bare TaN(100) (cubic, distorted), reaction MoO2(acac)2 → C10H13MoO6* + H* (by C-H scission, on the surface's metal atoms; MoO2(acac)2 = bis(acetylacetonato)dioxomolybdenum), 1.54 nm² cell by rev-vdW-DF2//r2SCAN+rVV10 (remark: r2SCAN+rVV10 missed its lab check on barriers; crowded by its periodic images; its electronic state is in doubt; other bonds change too; the ideal slab's distortion is peculiar to this cell) -> largest barrier from a minimum on the path itself 0.66 eV
bare Mo(110) surface, reaction C8H18O3P* + H2 → OctPO3H2 + H* at a full inhibitor layer of octylphosphonic acid (bound by OctPO3H2 → PC8H18O3* + ½ H2; 5.9 per nm²), 1.54 nm² cell by optB88-vdW//r2SCAN+rVV10 (remark: r2SCAN+rVV10 missed its lab check on layers' densities and losses; other bonds change too) -> largest barrier from a minimum on the path itself 0.95 eV, ΔE, separated reactants → separated products 1.80 eV, desorption energy of the gaseous by-product 0.56 eV